Calculated properties

crystal; space group; functional; net moment [μB per atom]
Ir2Eu; P6_3/mmc; r²SCAN; 2.17